Simulation summary

orthorhombic BeSiN2 (space group Pna21), Ag substituting for Be, 1 in 8 / HSE06 / lattice constant a 5.051 Å / cell parameter along the b axis 5.858 Å / unit-cell edge length c 4.707 Å / mean dopant–neighbour distance over the 4 closest atoms 2.115 Å / volumetric strain based on volume per atom 5.130 %
Mg3HfZr12 (space group P4/mmm) / optB88-vdW / DOS within ~0.4 eV of E_F 1.120 states/eV per atom